Simulation summary

r²SCAN+rVV10 gives a neutral Se monovacancy (V<sub>Se</sub>) in zinc-blende mercury(II) selenide in F-43m (at the Se-rich extreme) (remark: ends as Hg on Se's site beside a vacancy of Hg) a unrelaxed formation energy of 2.81 eV. r²SCAN+rVV10 predicts that a neutral Cu monovacancy (V<sub>Cu</sub>) in tetragonal copper indium ditelluride (CuInTe<sub>2</sub>) in I-42d (at the Cu-rich extreme) has a unrelaxed formation energy of 0.29 eV. DFT (r2SCAN) predicts that a neutral W monovacancy (V<sub>W</sub>) in D019 WIr<sub>3</sub> (at the W-rich extreme) has a unrelaxed formation energy of 2.39 eV and a change of net moment of 0.0 μB. DFT (r2SCAN) predicts that a neutral Ti vacancy in Ti3W in Fm-3m (site 8c at 0.25 0.25 0.25, Ti-rich) has a unrelaxed formation energy of 3.24 eV. r²SCAN+U gives a neutral O monovacancy (V<sub>O</sub>) in m = 4 monophosphate tungsten bronze W<sub>2</sub>O<sub>4</sub>(PO<sub>4</sub>) (Wyckoff position 4a at (0.04, 0.73, 0.0), O-rich limit) a unrelaxed formation energy of 5.78 eV and a change of net moment of 2 μB. DFT (r2SCAN) predicts that a neutral Mg monovacancy (V<sub>Mg</sub>) in rhombohedral MgIr<sub>3</sub>Si<sub>7</sub> in R-3c (at the Mg-rich extreme) has a unrelaxed formation energy of 2.61 eV and a change of net moment of 0.0 μB. DFT (r2SCAN) gives a neutral Sc monovacancy (V<sub>Sc</sub>) in tetragonal Sc<sub>11</sub>Ge<sub>10</sub> in I4/mmm (16n position, fractional coordinates 0, 0.33, 0.4, Sc-rich chemical potential) a unrelaxed formation energy of 2.79 eV and a change of net moment of 0.0 μB. DFT (r2SCAN) gives a neutral Sr monovacancy (V<sub>Sr</sub>) in monoclinic Sr<sub>3</sub>MoN<sub>4</sub> in C2/c (Wyckoff site 8f, x = 0.19, y = 0.47, z = 0.8, Sr-rich chemical potential) a unrelaxed formation energy of 6.77 eV and a change of net moment of 2 μB.